Calculated properties

Q: What does r²SCAN+rVV10 give for Y₃InSe₆ [Cmc2₁]?
A: The lattice thermal conductivity along the a axis at 300 K from the Boltzmann transport equation with r2SCAN is 2.24 W m⁻¹ K⁻¹, the phonon thermal conductivity along b at 300 K from r²SCAN Boltzmann transport calculations is 1.68 W m⁻¹ K⁻¹, the lattice thermal conductivity κ_L in the c direction at 300 K from the phonon BTE with the r2SCAN functional is 2.50 W m⁻¹ K⁻¹, the r2SCAN BTE mean free path Λ_50 at 50% thermal conductivity accumulation at 300 K is 45.6 nm, the direction-averaged phonon thermal conductivity of the isotopically pure crystal at 300 K from the Boltzmann transport equation with r2SCAN is 2.16 W m⁻¹ K⁻¹ and the Γ_4ph/Γ_total of heat-carrying phonons at 300 K (r2SCAN, BTE) is 4.8 %.

Task: estimate the a learned potential, at 300 K with vibrations, on a structure that the potential relaxed and DFT didn't result for Sr₆Mg₂₃Bi [Fm-3m].
Answer: finite-temperature volume V at 300 K (MLIP, vibrations included) 28.68 A^3/atom

Task: estimate the r²SCAN+U, Reuss's bound at 300 K result for Mn₂TiO₆ [P-31m].
Answer: r2SCAN+U Reuss bulk modulus B_R at 300 K 232.2 GPa

Q: What does DFT-r2SCAN give for the (10-10) surface of SrCo2Al9 [P6/mmm] (no spin)?
A: The surface energy γ is 1.39 J m⁻².